First-principles data

When the band of the bend of OH bonded to Ru and Si (one mode per cell) at the reacting site after the step O-H* + RuCp2 → O-Ru(C5H5)* + CpH on α-cristobalite SiO2(101) with 4.9 single silanols per nm² (1.6 nm² cell) is calculated with GGA-PBEsol (remark: not checked against measurements; the product may have lower forms), the absolute IR intensity A per cell (E-field perpendicular to the surface) is 6.9 km/mol.
We ran GGA-PBEsol on the band of the antisymmetric Si-H stretch of SiH3 bonded to Si (2 modes per cell) at the reacting site after the step Si2H6(g) → Si2H5* + H* (at the two atoms of one dimer (bare Si and bare Ge)) on otherwise H-covered Si(001)-2×1 (2.4 nm² cell) (remark: not checked against measurements; the product may have lower forms) and found that its absolute IR intensity A per cell (E-field perpendicular to the surface) is 55 km/mol.
We ran GGA-PBEsol on the band of the C-C stretch of CH3 bonded to C (mixed with the rock of CH3 bonded to C; N-C stretch of CH3 bonded to N; the higher in wavenumber of 2 such; one mode per cell) at the reacting site after the step Hf(NEtMe)4 → Hf(NEtMe)3* + NEtMe* on adsorbate-free β-Si3N4(0001) surface (1.5 nm² cell) (remark: not checked against measurements; the product may have lower forms; rough, from few k-points) and found that its absolute IR intensity A per cell (E ∥ surface, both directions summed) is 10 km/mol.
We ran GGA-PBEsol on the band of the antisymmetric deformation of SiH3 bonded to Si (2 modes per cell) at the reacting site after the step Si2H6(g) → Si2H5* + H* (at neighbouring atoms of two dimers in one row (bare Ge and bare Ge)) on clean Ge(001)-2×1 (2.6 nm² cell) (remark: not checked against measurements; the product may have lower forms) and found that its absolute IR intensity A per cell (E-field perpendicular to the surface) is 49 km/mol.